Simulation summary

Calculations on a freestanding sheet of ordered ReSSe0.5Te0.5 (at the lattice parameters of W2S2SeTe) with DFT (LDA) yield a density of states within about 0.2 eV of the Fermi level of 0.387 states/eV per atom. With WC, we obtain for rhombohedral Li2CaAg2Bi2 (R-3m) a density of states within about 0.2 eV of the Fermi level of 0.156 states/eV per atom. Calculations on orthorhombic AuAg3 (Pmm2) with DFT (LDA) (remark: doubtful) yield a density of states within about 0.2 eV of the Fermi level of 0.313 states/eV per atom and a mean Fermi velocity of 10.48 10⁵ m/s. Calculations on tetragonal Nb5Ir4Pd (P4/mmm) (uniaxial strain ∥ [001]: +1%) with DFT (r2SCAN) yield a density of states within about 0.2 eV of the Fermi level of 0.788 states/eV per atom, an energy relative to the unstrained cell of 1.472 meV/atom and a uniaxial stress, positive in tension of 3.234 GPa. With rMS-RPBEl, we obtain for tetragonal Au3Mg4 (I4/mmm) (under biaxial strain of +2.4% in the (110) plane) a density of states within about 0.2 eV of the Fermi level of 0.312 states/eV per atom. With TPSS, we obtain for YSi2 (P6/mmm) (-1% uniaxial strain along [0001]) a density of states within about 0.2 eV of the Fermi level of 0.569 states/eV per atom and a mean Fermi velocity of 7.175 10⁵ m/s. Calculations on monoclinic ordered ZrIrAl1.5Ga0.5 (Cm) with DFT (r2SCAN) yield a density of states within about 0.2 eV of the Fermi level of 0.437 states/eV per atom. With WC, we obtain for hexagonal CaMnPH (P6_3mc) (at the lattice parameters of CaCdPH) a density of states within about 0.2 eV of the Fermi level of 0.396 states/eV per atom, a spin polarisation near the Fermi level of -45.44 % and a largest spin moment on one atom of 4.182 μB.